diamond cubic Si in Fd-3m, interstitial H next to interstitial O, charge -1, Cs symmetry, local vibrational mode: the 2nd highest of 5, an asymmetric Si-O-Si stretch / HSE06 at r2SCAN's lattice / vibrational wavenumber in the harmonic approximation using a cell with 64 sites and a single k point: 1071 cm-1